Calculated properties

## β-N4Si3, N-site Sb (SbN), charge -1, spin 1/2, on the N site with 3 Si at a mean 1.74 Å, about Cs symmetry, nucleus: N with 3 Si at 1.68 to 1.83 Å, 1.83 Å from the atom with the most spin, mean of 2 alike
r²SCAN on HSE06 geometries results
remark: this charge is never the stable one; in a test radical the isotropic part was over 25% off the all-electron value
¹⁴N Fermi contact hyperfine constant: 61.6 MHz
axial part b of the ¹⁴N hyperfine interaction (A∥ = a_iso + 2b): 3.81 MHz

## GaN, vacancy–vacancy defect pair (VN–VGa), charge +3, spin 3/2, about Cs symmetry, nucleus: N with 3 Ga at 1.93 to 1.94 Å, with the most spin, mean of 3 alike
DD-PBE0 on HSE06 geometries results
remark: a state with opposed spins is lower; the ground state is unsure
¹⁴N Fermi contact hyperfine constant: 10.2 MHz
axial part b of the ¹⁴N hyperfine interaction (A∥ = a_iso + 2b): 12.8 MHz
¹⁴N NQCC: 4.42 MHz
atomic spin population (Voronoi partitioning): 0.861 electrons